tetragonal AgCuMgS₄Ti (space group I4̄) was studied in GGA-PBEsol, where its electron effective mass m* equals 0.92 m₀.

monoclinic GeSiTiZr (010) (space group Pm) (16.6 Å film) was studied in PET-OMat-S (machine-learned potential), where its specific surface energy equals 1.6 J m⁻².

Within r²SCAN, Ba3ZrFe2O9 (space group P-3m1) is found to have a ΔEf of -2.7 eV atom⁻¹.

tetragonal CuNb₅Pt₄ (110) (space group P4/mmm) (3.9 Å film) was studied in HSE (remark: doubtful), where its N(E) within ~0.2 eV of EF equals 0.842 states/eV per atom.

orthorhombic BGaMn (110) (space group Cmmm) (11.1 Å film) was studied in optB88-vdW, where its calculated electronic band gap equals 0.0 eV.

A neutral P-on-S antisite (P(S)) (site 1 of 2) in monoclinic La₆P₂S₃Si (space group C2/m) (36-atom cell, from the pure elements) was studied in PET-MAD-S 1.6 (machine-learned potential), where its ΔEf equals 1.6 eV.

A neutral B interstitial defect (Bᵢ) in monoclinic C₆NbZr₅ (space group C2/m) (36-atom cell, from the pure elements) was studied in HSE (remark: doubtful: it includes the strain energy of another functional's geometry), where its ΔEf equals 2.2 eV.

Within GGA-PBEsol, hexagonal InMg₂Ni₃ (space group P6₃/mmc) is found to have a lowest optical phonon frequency at Γ (imaginary shown as negative) of 75.61 1/cm.